Calculated properties

wurtzite BP (space group P63mc), at 8 GPa / B3LYP / calculated bandgap energy: 2.3 eV; vs observed: BP (F-43m) at ambient pressure: band gap = 2.0 eV (298 K)
ZrWC (space group P3m1), on the lattice of TiWC / WC / calculated bandgap energy: 0.0 eV
InBN₂ (space group P4̄m2, No. 115) / WC / calculated bandgap energy: 0.8 eV
cubic cadmium telluride, under an applied pressure of 2 GPa / GW (G0W0 from PBEsol) / calculated bandgap energy: 1.6 eV; vs observed: CdTe (zinc blende, F-43m) at ambient pressure: band gap = 1.5 eV
germanium carbide (space group R3̄m, No. 166), [0001] axis strained uniaxially by +2.4% / GFN1-xTB (tight binding) / calculated bandgap energy: 0.9 eV
B3 beryllium telluride, under an applied pressure of 0.5 GPa / HSEsol / calculated bandgap energy: 2.5 eV; vs observed: BeTe (F-43m) at ambient pressure: band gap = 2.8 eV
c-boron arsenide, (111) biaxial strain, ε = -1.6% / PBE0 / calculated bandgap energy: 2.4 eV; vs observed: unstrained BAs (zincblende, F-43m): band gap = 1.82 eV
KZnSb (space group P6̄m2, No. 187), (0001) biaxial strain, ε = +1.5% / TASK / calculated bandgap energy: 1.3 eV
antifluorite K2Se (space group Fm-3m) / GW (G0W0 from PBEsol) / calculated bandgap energy: 3.7 eV
Ag₄BrCl₃ (space group Pm3̄m, No. 221) / PBEsol / calculated bandgap energy: 0.5 eV
B2 rubidium chloride / GW (G0W0 from PBE) / calculated bandgap energy: 7.8 eV; vs observed: RbCl (NaCl type, Fm-3m): band gap = 8.2 eV
ScInN2 (space group P-4m2), -1.2% uniaxial strain along [001] / r2SCANh / calculated bandgap energy: 2.4 eV